Calculated properties

Within r²SCAN, tetragonal Ta3W4Mo (#123) is found to have a volume of 16.5 Å³ per atom.
Within r²SCAN, Sc2Rh4GaAl (P4/mmm) is found to have a colour CIELAB (L*) of 74, a colour CIELAB (a*) of 11, a colour CIELAB (b*) of 9 and a colour CIELAB (C*) of 14.
Sr2CaBi2Cu2O8 (Ccc2) was studied in r2SCAN+U+rVV10, where its electrons per atom (filled shells, O 2p) equals 5.2 and its band centre from the valence band top (filled shells, O 2p) equals -3.54 eV.
ilmenite-type LiTaO3 (R-3) was studied in r2SCAN shifted to the HSE06 gap, where its onset of direct absorption at 1 per μm equals 6.20 eV, its calculated onset above band gap equals 0.10 eV, its onset of direct absorption at 10 per μm equals 6.32 eV, its direct absorption at 589 nm equals 0.00 per μm and its efficiency of an ideal solar cell 0.5 μm thick by direct absorption equals 0.0 %.
monoclinic CsK2NpO4 (#12) was studied in r2SCAN+U, where its volume equals 20.2 Å³ per atom.
tetragonal Tb2Ni5C3 (#127) was studied in r²SCAN, where its mean Bader charge (Tb) equals 1.69 e, its mean Bader charge (Ni) equals -0.10 e and its mean Bader charge (C) equals -0.95 e.
Within r²SCAN, cubic HfFeRhSn (#216) is found to have a permittivity at 633 nm (ε1) of 5.3 and a permittivity at 633 nm (ε2) of 12.
Within r2SCAN+rVV10, hexagonal NaSrSb (#189) is found to have a hole mass (in the ab plane) of 1.5 m_e and a hole mass (along c) of 0.22 m_e.